Computed values

Q: What does scalar-relativistic r²SCAN give for an isolated pair of neutral H and O atoms (lowest electronic state found)?
A: The HOMO energy at 0.25 Å is -9.15 eV, the HOMO energy at 0.3 Å is -8.97 eV, the HOMO energy at 0.35 Å is -8.83 eV, the HOMO energy at 0.4 Å is -8.71 eV, the HOMO energy at 0.45 Å is -8.61 eV and the HOMO energy at 0.5 Å is -8.51 eV.